Formula	System	Theory	Remark	Result
Ti on Zn's site with added H near the interface of amorphous Al2O3 on amorphous InGaZn4O7	2.3 Å into the amorphous InGaZn4O7 from interface 1	hybrid DFT (HSE06)	one site in one model; one charge is only metastable; the glass itself may hold the carrier; includes a wider rearrangement of the stack; this method missed its lab check	transition level above valence band of amorphous InGaZn4O7 (+3/+2) 2.66 eV
interstitial O near the a-HfO2/a-InGaZn4O7 interface	2.8 Å into the amorphous InGaZn4O7 from interface 1, bonded to 1 In + 1 O + 1 Zn at charge +1, bonded to 1 Ga + 3 Zn at charge -2	HISS	one site in one model; a metastable level in HSE06; the glass itself may hold the carrier; the defect moves or rebonds away from this site; its depth differs with its charge; the same calculation in HSE06 missed its lab check	transition level above valence band of amorphous InGaZn4O7 (0/-1) 2.77 eV